Simulation summary

[r2SCAN meta-GGA] Co2As [P4/nmm, tetragonal]: enthalpy of formation = -0.01 eV atom⁻¹; vs measured: Co2As (phase not stated): formation enthalpy -0.195 eV/atom (298 K)
[r2SCAN meta-GGA] Pb3Ca5 [P63/mcm, hexagonal]: enthalpy of formation = -0.68 eV atom⁻¹